DFT results

1. an O vacancy near the interface of HfO2/SiO2 on Si(001), 2.3 Å into the amorphous SiO2 from interface 3, the second interface of SiO2 with HfO2, at a site bonded to 2 Si: r2SCAN meta-GGA (remark: one site in one model; includes a wider rearrangement of the stack; not converged with the cell's size; the same calculation in HSE06 missed its lab check) effective U for charge state +1 -1.76 eV
2. GaN, Os(Ga) defect, charge +2, spin 1/2, about Cs symmetry, nucleus: Os with 4 N at 1.88 to 1.96 Å, part of the defect and with the most spin: HSE06 hybrid DFT (remark: transition-metal guests' couplings missed their lab check; the orbital term is left out, and may be large; the isotropic part lacks core polarization; in a test radical the isotropic part was over 25% off the all-electron value) dipolar hyperfine coupling constant T of ¹⁸⁹Os (A_∥ = A_iso + 2T) -69.4 MHz
3. Ru(Me-amd)2(CO)2 adsorbed on Ru(10-15) precovered with 5.9 CH3 per nm², 1.69 nm² cell, Me-amd: N,N'-dimethylacetamidinate: RPBE//rev-vdW-DF2 (remark: the same calculation in rev-vdW-DF2 missed its lab check on clean surfaces; the layer rearranges into a higher form than its reference, and a lower one may exist; an adsorbed state may be short-lived; the search may have missed a lower arrangement of the layer) E_ads − E_ads(clean surface), positive if weaker 5.25 eV
4. rhombohedral Sb₂Te₃, Pᵢ defect: HSE06 hybrid DFT d_NN(P–Te) at q = +1 2.42 Å
5. CH₃CH₂O adsorbed on the Mo(110) surface with 2.3 preadsorbed Cp ligands per nm², surface cell area 1.75 nm²: optB88-vdW//rev-vdW-DF2 (remark: the same calculation in rev-vdW-DF2 missed its lab check on clean surfaces) formation energy w.r.t. CH₄(g) + H₂O(g) + H₂(g) -0.14 eV
6. elementary step CHC(O)CHCC* + O* → CCCHC(C)O* + OH* on Rh(100): r2SCAN+rVV10//rev-vdW-DF2 (remark: not checked against measurements) reaction energy relative to isolated adsorbed species, without coadsorbate interactions 0.02 eV
7. a shorted capacitor of wurtzite Al0.67Sc0.33N (0001) between Pt(111) electrodes, 8 cation planes thick, ordered alloy with zigzag chains of the rarer cation, fcc Pt strained to fit the film, abrupt single-domain model, polarized from bottom to top, with one added N atom in the layer of cation plane 5 from the bottom, one per 55 Å², neutral cell: r2SCAN+rVV10 (remark: not checked against measurements) relaxed separation between the added N and the closest Sc 2.16 Å, distance from the added N to the nearest N (after relaxation) 1.42 Å, relaxed separation between the added N and the closest Al 1.86 Å
8. unsupported (210) nanosheet comprising 8 cationic layers of antipolar Pbca-HfO₂, H₂O adsorbed on both surfaces at 6 per 73 Å² each, indexed to lattice parameters 10.0, 5.2 and 5.0 Å: r2SCAN on r2SCAN+rVV10 geometries (remark: not checked against measurements) formation energy relative to monoclinic P21/c bulk and gas-phase H₂O at 0 K -52.8 meV per cation, E(parent bulk) − E(monoclinic P21/c bulk) 44.1 meV per cation
9. AlSb (F-43m) with C on 3.12% of the Sb sites (5.4×10²⁰ cm⁻³), periodic array of neutral dopants, at the undoped r2SCAN+rVV10 lattice, no spin-orbit coupling: r2SCAN meta-GGA (remark: not checked against measurements) valence band maximum relative to the Fermi level 0.144 eV, conduction band minimum relative to the Fermi level 1.558 eV
10. pristine (101̄0) surface of wurtzite ZnO, ordered monolayer of the alcohol C12H26O (R-OH → RO* + H*, R = dodecyl, H* on a surface anion), coverage 4.47 molecules nm⁻², 3 per surface cell: BEEF-vdW on rev-vdW-DF2 geometries (remark: this kind of calculation missed its lab check; such changes were mostly too negative; protons moved, so the layer isn't quite the equation's product) WF shift vs. uncoated substrate (flat-band vacuum-level step) -0.87 eV
11. bromine-modified silicon (100) (starting surface: clean, p(2×2) asymmetric dimers, amount added: 10.2 atoms/nm²), recoil ejection of Br from the surface, kick along the outward normal to the Br atom, which has 1 Br-Si bond to the surface and is outermost, 1.18 nm² cell at 0 K, one trajectory after a recoil of 3.014 eV, the departing fragment being the kicked atoms with any ligands that hung on them, less any that have broken away: r2SCAN molecular dynamics KE_⊥ of the departing fragment at 375.07 fs 0.17 eV
12. gallium zinc oxide (amorphous, 5 Ga per 1 Zn), O atom (bonded to 3 Ga; 3.64 Å from the defect) at an O vacancy holding two H (charge +2; as one H on metal and a hydroxyl; the missing O was bonded to 3 Ga; nearest metals Ga at 1.6 Å, Ga at 2.6 Å, Ga at 3.0 Å, Ga at 3.3 Å and Ga at 3.3 Å): HSE06 on r2SCAN geometries (remark: such values missed their lab check; a learned potential made the glass) ¹⁷O quadrupole coupling constant (C_Q) 5.88 MHz
13. elementary step SiH₂Cl₂* → SiH₂Cl* + Cl* on NbSi₂(101̄2) (Si termination) with N(CH₃)₂ pre-adsorbed at 3.9 per nm², surface cell area 1.53 nm²: harmonic transition-state theory on RPBE//rev-vdW-DF2 (remark: the surface itself rearranges; the barrier may be far too high, as the path may not begin at the reactant's lowest pose; the layer rearranges into a higher form than its reference, and a lower one may exist; getting through the layer probably has a higher barrier; the saddle is mainly another motion than the bond's breaking; further bonds break past the saddle) log10 of the backward rate constant in site⁻¹ s⁻¹ at 300 °C and unit coverages 6.5
14. AlN, Ruᵢ defect, charge state +2: DFT (PBEsol) separation between the ruthenium atom and each of its 3 nearest nitrogen atoms 2.13 Å, Ru–N stretching force constant for the 3 nearest N neighbors 10.8 eV/Å², ruthenium–nitrogen separation for the 4th to 6th closest neighbouring nitrogen atoms 2.20 Å, Ru–N stretching force constant for the 4th to 6th nearest N atoms 6.6 eV/Å², separation between the ruthenium atom and each of its 3 nearest aluminum atoms 2.23 Å, Ru–Al stretching force constant for the 3 nearest Al neighbors 14.4 eV/Å²
15. reaction Al(C2H5)3* → Al(C2H5)2* + C2H5* on Al-terminated γ-TiAl(110) precovered with 17.5 F per nm², surface cell area 1.37 nm²: harmonic transition-state theory on rev-vdW-DF2 (remark: this method missed its lab check on clean surfaces' barriers; the surface itself rearranges; the layer has a lower arrangement that the search missed; the barrier may be too high, as the path starts above the reactants' lowest state; the search may have missed a lower arrangement of the layer; may include a further rebuilding of the surface; may be too fast, as any rise to the separated fragments isn't counted) log10 of the forward rate coefficient in s⁻¹ at 200 °C 4.1, log10 of the forward rate coefficient in s⁻¹ at 300 °C 5.5, log10 of the forward rate coefficient in s⁻¹ at 400 °C 6.5
16. indium gallium oxide (amorphous, 1 In per 1 Ga), O atom (neighbours Ga at 1.83 Å (which has 4 O), In at 2.06 Å (5 O), In at 2.26 Å (5 O); 3.36 Å from the defect) at an O vacancy with one H 3.7 Å away (charge -1; as H on metal; the missing O was bonded to 1 In and 2 Ga; the metals nearest to the vacant site are In at 1.5 Å, In at 2.0 Å, In at 2.4 Å, In at 3.3 Å and Ga at 3.3 Å): r2SCAN meta-GGA (remark: such values missed their lab check; a learned potential made the glass; it may ionize in a larger cell; metals trap two of the electrons, and in HSE06 such forms are almost never as stable as charge +1) ¹⁷O quadrupole coupling constant (C_Q) 4.13 MHz, asymmetry η_Q of the quadrupole coupling tensor 0.56
17. the reaction Co(CH2CHCH2)(CO)3* → Co(CO)3* + CH2CHCH2* on Co/Si-terminated CoSi(100) precovered with 15.4 H per nm², 1.56 nm² cell: r2SCAN+rVV10//rev-vdW-DF2 (remark: the same calculation in rev-vdW-DF2 missed its lab check on clean surfaces' barriers; an adsorbed state may be short-lived; DFT didn't follow the whole path; the slab's lower magnetic state isn't used) reaction barrier measured from the adsorbed reactant 0.74 eV
18. amorphous oxide with a metal composition of In:Ga:Zn = 1:3:2, O atom (bonded to 1 In, 1 Ga and 1 Zn; 3.87 Å from the defect) at an O vacancy (charge 0; the missing O was bonded to 2 Ga and 2 Zn; nearest metals Zn at 1.5 Å, Ga at 1.5 Å, Zn at 2.3 Å, Ga at 2.3 Å and Ga at 3.5 Å): HSE06 on r2SCAN geometries (remark: such values missed their lab check; a learned potential made the glass) ¹⁷O quadrupole coupling constant (C_Q) 6.93 MHz
19. gas-phase silylation Ru(EtCp)2 + SiH4 → Ru(EtCp)(SiH3) + EtCpH, EtCpH: 1-ethylcyclopentadiene: ωB97X-D3(BJ) (remark: an atom bridges the metal and another atom in the product) r(Ru–Si) for the bond formed in the first product 2.24 Å, BO_Mayer(Ru–Si) of the new bond in product 1 1.09, Hirshfeld charge q(Ru) in the first product 0.20 e
20. elementary step Al(CH₃)₂Cl* → Al(CH₃)₂* + Cl* on Al₃Ta(110) (Al termination) with N(CH₃)₂ pre-adsorbed at 3.6 per nm², surface cell area 1.4 nm²: harmonic transition-state theory on rev-vdW-DF2 (remark: this method missed its lab check on clean surfaces' barriers; the layer rearranges into a higher form than its reference, and a lower one may exist; may be too fast, as any rise to the separated fragments isn't counted) log10 of the forward rate coefficient in s⁻¹ at 200 °C 7.4, log10 of the forward rate coefficient in s⁻¹ at 300 °C 8.5, log10 of the forward rate coefficient in s⁻¹ at 400 °C 9.3, common logarithm of the reaction probability per surface collision from the gas phase at 300 °C, layer blocking not included -5.5
21. oxidative attack of Br₂ on the Ge–Te bond of the GeH₂(OH)–TeGeH₃ cluster model of GeTe in water, 3 extra explicit H2O, [etchant] = 1 M, multistep oxidation, not the lowest path found: ωB97M-V/C-PCM//B3LYP-D4 (remark: this method missed its lab check; rough, as a constrained structure stands in for a saddle) Gibbs energy of activation at 25 °C taken as the largest increase from the reactants or any preceding minimum 35.2 kJ/mol
22. amorphous In-Ga oxide (In:Ga = 1:5), O atom (bonded to 3 Ga at 1.83 to 2.09 Å), defect-free, quenched sample 4: HSE06 on r2SCAN geometries (remark: such values missed their lab check; a learned potential made the glass; the sign means little, as η is near 1) ¹⁷O quadrupole coupling constant (C_Q) 5.66 MHz
23. indium gallium oxide (amorphous, 1 In per 2 Ga), In atom (with a share of the trapped electrons; neighbours O at 2.08, 2.23, 2.41 and 2.51 Å; nearest metal Ga at 2.69 Å; 1.58 Å from the defect) at an O vacancy holding one H (charge -1; as H on metal; the missing O was bonded to 1 In and 2 Ga; nearest metals Ga at 1.5 Å, In at 1.6 Å, Ga at 2.3 Å, Ga at 3.3 Å and In at 3.4 Å): HSE06 on r2SCAN geometries (remark: such values missed their lab check, which had only other elements; a learned potential made the glass; metals trap two of the electrons, and in HSE06 such forms are almost never as stable as charge +1; the sign means little, as η is near 1) ¹¹⁵In quadrupolar coupling constant C_Q 339 MHz, asymmetry η_Q of the quadrupole coupling tensor 0.96
24. one Zn adatom at the A step of Au(111), the step with a square microfacet: r2SCAN+rVV10 (remark: this method missed its lab check on metal adatoms) adsorption energy at the step foot, relative to the free atom (negative = bound) -2.191 eV
25. ordered Hf₀.₅Zr₀.₅O₂ (Pc, monoclinic), N(O)-F(O) pair, polar orthorhombic phase, Hf and Zr in alternate (001) planes, charge +1, spin 1/2, on the O site with 1 Hf and 2 Zr at a mean 2.11 Å and the O site with 2 Hf and 1 Zr at a mean 2.11 Å, about C1 symmetry, nucleus: N with 2 Hf at 2.11 to 2.17 Å and 1 Zr at 2.22 Å, part of the defect and with the most spin: HSE06 hybrid DFT (remark: this charge is never the stable one) p-projected spin magnetization within the atom's PAW sphere 0.525 electrons
26. the reaction Rh(Me-amd)(CO)* → Rh(Me-amd)* + CO* on Si-terminated MnP-type RhSi(011) (axes b < a < c) precovered with 15.2 Si per nm², 1.58 nm² cell, Me-amd: N,N'-dimethylacetamidinate: r2SCAN+rVV10//rev-vdW-DF2 (remark: the same calculation in rev-vdW-DF2 missed its lab check on clean surfaces' barriers; the surface itself rearranges; an adsorbed state may be short-lived; the barrier may be far too high, as the path may not begin at the reactant's lowest pose) reaction barrier measured from the adsorbed reactant 1.14 eV
27. (Zn, Hf)-codoped w-GaN with Zn on 16.7% and Hf on 16.7% of cation sites, (0001)-oriented film at +2% biaxial strain, single Ga₃₂Zn₈Hf₈N₄₈ special quasirandom structure, lowest unconstrained polarization-switching path found for 48 formula units: HSE06 on r2SCAN+rVV10 geometries (remark: not checked against measurements) polarization switching barrier 73.8 meV per formula unit
28. amorphous oxide with a metal composition of In:Ga:Zn = 1:4:1, O atom (bonded to 2 Ga and 1 Zn; 3.65 Å from the defect) at an O vacancy holding two H (charge 0; as two H on metals; the missing O was bonded to 1 In, 1 Ga and 1 Zn; nearest metals Zn at 2.1 Å, Ga at 2.2 Å, In at 2.6 Å, Ga at 2.8 Å and Zn at 3.1 Å): HSE06 on r2SCAN geometries (remark: such values missed their lab check; a learned potential made the glass) ¹⁷O quadrupole coupling constant (C_Q) 6.47 MHz
29. Al(CH3)Cl2 adsorbed on Al-terminated Ni2Al3(10-11): rev-vdW-DF2 (remark: this method missed its lab check on binding energies) harmonic ΔG_ads at 200 °C, 10 Pa -1.06 eV, harmonic ΔG_ads at 300 °C, 10 Pa -0.80 eV, harmonic ΔG_ads at 400 °C, 10 Pa -0.54 eV
30. elementary step AlCl* → Al* + Cl* on the mixed Al/Rh-terminated RhAl(110) surface bearing 8.9 pre-adsorbed O per nm², surface cell area 1.01 nm²: harmonic transition-state theory on rev-vdW-DF2 (remark: this method missed its lab check on clean surfaces' barriers; the saddle has no imaginary mode on a rigid slab; the surface itself rearranges; the layer rearranges into a higher form than its reference, and a lower one may exist; may include a further rebuilding of the surface; any barrier to entering the layer is left out) common logarithm of the reaction probability per surface collision from the gas phase at 300 °C, layer blocking not included 0.0
31. otherwise pristine GaP(110) surface, reaction Al(CH3)2* → AlCH3* + CH3* (decomposition of an adsorbed fragment; the group's CH3 moves to a surface Ga atom that is bonded to its site, and its Al atom bonds to a surface P atom that is two bonds from its site) at two bonded surface atoms (Ga-CH3 and P-Al(CH3)2), 1.25 nm² supercell: HSE06-D3(BJ)//r2SCAN+rVV10 (remark: its k-points omit Γ, so the gap may be too wide; the initial surface has a lower form; the surface rearranged as it relaxed) calculated pre-reaction bandgap of the thin slab with surface states included 2.40 eV, highest occupied level of the slab relative to the vacuum level before the reaction -5.58 eV, slab LUMO energy relative to vacuum before the reaction step -3.18 eV
32. a Si vacancy near the interface of Si2N2O on Si(001), 5.0 Å into the Si from interface 2, at a site bonded to 4 Si: HSE06 hybrid DFT (remark: one site in one model; one charge is only metastable; a nearby site is lower; a lower state of another sort isn't counted; its rebonding leaves an atom further out short of a bond; not converged with the cell's size; this method missed its lab check; includes rebonding) vertical CTL (+1 → 0) referenced to the Si VBM 0.72 eV, E_rel (q: +1 → 0, after the vertical transition) 0.77 eV, mass-weighted atomic displacement on charge capture or emission, ΔQ (+1/0) 13.5 amu^½ Å